Computed values

- NbCrGe(10-10) surface (No. 189), thickness t = 5.8 Å: DFT (PBEsol) (remark: doubtful) work function 4.42 eV